Computed values

1. Pb7S6Se [R-3], neutral S vacancy, 28-atom cell, from the pure elements: r2SCAN+rVV10 (remark: doubtful) E_f 2.39 eV
2. V3Pd5 [Cmmm], neutral V vacancy (next to 8 Pd and 4 V), 32-atom cell, V-rich: MACE-MPA-0 (machine-learned potential) E_f 1.60 eV
3. ordered Hf₁.₅Zr₀.₅Rh [P4/mmm, no. 123], neutral Zr on the Hf site (13-fold site), 24 atoms per supercell, pure elements as reference: DFT-PBEsol E_f 0.03 eV
4. Na₂NiVF₇ [Imma, no. 74], neutral Ni vacancy, 44 atoms per supercell, pure elements as reference: DFT-PBEsol (remark: not the ground state) E_f -0.63 eV